Calculated properties

At the r²SCAN+rVV10 level, the reaction Al(CH3)3(g) → Al(CH3)2* + CH3* (dissociative adsorption) at two atoms of one trimer (bare As and bare As) on clean InAs(111)B-(2×2) surface (1.92 nm² surface cell) shows a Al-As distance at the transition state (a bond that the reaction forms) of 2.56 Å, a C-As distance at the transition state (a bond that the reaction forms) of 2.25 Å, a Al-C distance at the transition state (a bond that the reaction breaks) of 2.25 Å and a lower bound on the transition state's imaginary frequency of 91 cm-1.